Ca2BiO (space group I4/mcm) by rev-vdW-DF2 => N(EF) 0.124 per eV per atom